Simulation summary

Q: What does PBE give for the Ti-W-Al compound Ti2WAl5 (P4/mmm, tetragonal) (remark: doubtful: it includes the strain energy of another functional's geometry)?
A: The formation energy per atom is -0.27 eV per atom.